First-principles data

Crystal & Space group & System & lab value & Method & Remark & Result \\
\hline
B1 barium oxide & - & (110) surface plane, top layer half a layer of BaO, then BaO, from the bulk band edges & BaO (Fm-3m): electron affinity = 1 eV (single crystal, approximate value, optical) & r2SCAN meta-GGA & - & electron affinity χ 0.81 eV \\
SO3 & P21/c & neutral S vacancy, S-rich & - & r2SCAN+rVV10 & - & unrelaxed formation energy E_f 11.96 eV; change in net magnetic moment 0.0 μ_B \\
tetragonal lanthanum oxyfluoride & - & (101) surface plane, top layer OF, then La & - & r2SCAN meta-GGA & - & γ_surf 0.66 J m-2 \\
antifluorite dimagnesium carbide & - & hydrogen interstitial, growth conditions giving the lowest defect formation energy & - & r2SCAN with HSE06 band edges & further charges may be stable & E_form at the VBM (q = +1) 0.01 eV; E_form at the VBM (q = -1) 2.74 eV \\